TiNb4C4 in I4/m | PBEsol+DMFT | largest lasting moment of a d shell in the paramagnet: 0.179 μB | largest instantaneous moment of a d shell: 1.663 μB | mass enhancement of the quasiparticles: 1.112
SrYPt2Ga2 in C2/m, neutral Sr vacancy, supercell size: 24 atoms, reference: pure elements | GGA-PBEsol | formation energy: 3.5 eV
ErCoIn5 in P4/mmm, Mn atom occupying a Co lattice site, 1-in-4 replacement | MACE-MPA-0 (machine-learned potential) | substitution energy: 0.4 eV
CoAl12 in Im-3 | optPBE-vdW | density of states within about 0.4 eV of the Fermi level: 0.393 states/eV per atom
BaSn2O3 in Pnna, neutral interstitial Sn, supercell size: 24 atoms, reference: pure elements | DFT-LDA (remark: doubtful: it includes the strain energy of another functional's geometry) | formation energy: 2.2 eV
Ag2Zn3Al2 in C2/m, Cd atom occupying an Al lattice site, 1-in-8 replacement | GGA-PBEsol | density of states within about 0.4 eV of the Fermi level: 0.308 states/eV per atom
HfZrAg(110) in I4mm, thickness t = 11.3 Å | r2SCAN+SOC (remark: doubtful: it includes the strain energy of another functional's geometry) | surface energy: 2.0 J/m2
Pd8In, (110) thin film, film thickness ~12 Å, {100}-oriented with respect to the parent cubic axes, Cu in place of the outermost Pd | r²SCAN | work function: 4.3 eV
Ta3Rh in Pm-3n | r²SCAN | lattice constant a: 5.144 Å
Co4Pt3Pd in P4/mmm | TM | density of states within about 0.4 eV of the Fermi level: 0.979 states/eV per atom | spin polarisation near the Fermi level: -59.97 % | largest spin moment on one atom: 1.937 μB
MgIr2O6(001) in P4_2/mnm, thickness t = 13.9 Å | DFT-LDA (remark: doubtful: it includes the strain energy of another functional's geometry) | surface energy: 3.0 J/m2
Zr8Sn(110) in I4/mmm, thickness t = 13.6 Å | HISS (remark: doubtful: it includes the strain energy of another functional's geometry) | surface energy: 1.9 J/m2
Fe5Ni7(100) in C2/m, thickness t = 10.5 Å | MACE-MPA-0 (machine-learned potential) | surface energy: 2.6 J/m2
CsZnInP2(010) in C2/m, thickness t = 8.3 Å | HISS+SOC (remark: doubtful: it includes the strain energy of another functional's geometry) | surface energy: 0.5 J/m2
Fr3Bi, (110) thin film, film thickness ~10 Å | GGA-PBEsol | work function: 2.3 eV
Ni4CuAl3(110) in P4/mmm, thickness t = 8.1 Å | HSE | work function: 4.7 eV
Zr2Nb2WC5 in Cm, neutral Zr vacancy (site 1 of 2), supercell size: 30 atoms, reference: pure elements | r²SCAN | formation energy: 6.4 eV
Sc2SnN in R-3m | optB88-vdW (remark: doubtful: it includes the strain energy of another functional's geometry) | formation energy: -1.4 eV/atom
LaAl in Cmcm | r²SCAN | density of states within about 0.4 eV of the Fermi level: 0.622 states/eV per atom
ScFeSi in P4/nmm | r²SCAN | lowest optical phonon at the zone centre (negative if imaginary): 172.2 cm⁻¹
Mo2NiAl5 in P4/mmm, Re atom occupying a Mo lattice site (next to 12 Al), 1-in-8 replacement | HSE | density of states within about 0.4 eV of the Fermi level: 0.304 states/eV per atom
K2In3 in I4/mmm | GGA-PBEsol | volume: 35 Å³/atom
LaRuGe in P4/nmm, (100) surface, 12.9 Å film | HSE | density of states within about 0.2 eV of the Fermi level: 0.490 states/eV per atom
Ca2Nb2O7 in Fd-3m, Cu atom occupying a Ca lattice site, 1-in-8 replacement | MACE-MPA-0 (machine-learned potential) | substitution energy: 6.5 eV